We ran r²SCAN on r²SCAN+rVV10 geometries on a surface N atom (bonded to 2 H and Si, and to Cl of the adsorbate; donating an H bond to N; 0.8 Å below the adsorbate-free surface's top heavy atom) beside intact adsorbed ClF3 on amorphous Si3N4 with areal densities of 4.3 × 10¹⁴ NH2/cm² and 4.3 × 10¹⁴ NH/cm² (coverage 0.86 per nm²) (remark: one small patch, and a learned potential made the glass; the surface is metastable, as it has a lower form; at best metastable, as a reacted form is lower) and found that its ground-state q_Bader(N) is -1.36 e and its atoms-in-molecules (AIM) charge on N with the core vacancy present and its charge counted is -1.33 e.